First-principles data

(101) surface of α-cristobalite SiO2 with 4.9 Q³ silanols/nm², band of the Si-O stretch of OH bonded to Hf and Si (mixed with the bend of OH bonded to Si; motion of the slab's own bonds; 2 modes per cell) at the reacting site after the step O-HfCl3* + H2 → O-HfHCl2* + HCl (earlier: HfCl4 binds at O-H and loses Cl as HCl), 1.6 nm² supercell; r2SCAN+rVV10 (remark: the product may have lower forms; less sure, as it couples to atoms that were held); band composition (share of the assigned motion) 34 %
(0001)-oriented β-Si3N4 with 6.0 OH and 6.0 NH surface species per nm², band of the antisymmetric Hf-Cl stretch of Cl bonded to Hf (2 modes per cell) at the reacting site after the step O-H* + HfCl4 → O-HfCl3* + HCl, 1.5 nm² supercell; r2SCAN+rVV10 (remark: the product may have lower forms; less sure, as it couples to atoms that were held); band composition (share of the assigned motion) 79 %